Calculated properties

LDA predicts that the Mn(Ni) defect in tetragonal HfZrNi2Ge4 (P4mm) (site fraction 1/8) (remark: doubtful: it includes the strain energy of another functional's geometry) has a substitution energy of 0.62 eV.
LDA gives a vanadium-for-osmium substitution in orthorhombic osmium tetrachloride (Cmmm) (site fraction 1/6) (remark: doubtful: it includes the strain energy of another functional's geometry) a substitution energy of -3.71 eV.
optPBE-vdW gives the Rh(Sc) defect in rock-salt scandium mononitride (Fm-3m) (site fraction 1/27) (remark: doubtful: it includes the strain energy of another functional's geometry) a substitution energy of 4.73 eV.
MACE-MPA-0 (machine-learned potential) predicts that the Bi(Si) defect in tetragonal MgAg2SiS4 (I-42m) (site fraction 1/4) has a substitution energy of 2.00 eV.
vdW-DF gives the Rh(Sn) defect in chalcopyrite cadmium tin arsenide (I-42d) (site fraction 1/8) (remark: doubtful: it includes the strain energy of another functional's geometry) a substitution energy of 0.99 eV.
PET-MAD-S 1.6 (machine-learned potential) gives the Ga(Si) defect in tetragonal YRuPdSi2 (I-4m2) (site fraction 1/10) a substitution energy of 0.58 eV.
HSE predicts that the As(Bi) defect (site 3 of 4) in triclinic MgBi4O8 (P1) (site fraction 1/8) has a substitution energy of -3.28 eV.
r²SCAN gives the Si(P) defect in NiAs-type aluminium phosphide (site fraction 1/24) a substitution energy of 2.11 eV.
vdW-DF-cx predicts that the As(Cu) defect in chalcopyrite copper gallium telluride (I-42d) (site fraction 1/8) (remark: doubtful: it includes the strain energy of another functional's geometry) has a substitution energy of 1.58 eV.
HSE predicts that the Se(S) defect (site 4 of 7) in rhombohedral CdZn6S7 (R3m) (site fraction 1/21) (remark: doubtful: it includes the strain energy of another functional's geometry) has a substitution energy of 0.23 eV.
PET-OMat-S (machine-learned potential) gives Au substituting for Al in MgAl2O4 (Cmcm) (1 in 12) a substitution energy of 9.68 eV.
r²SCAN predicts that the Mg(Ca) defect in hexagonal Ca2PdCuP2 (P-6m2) (site fraction 1/18) (remark: doubtful) has a substitution energy of 1.80 eV.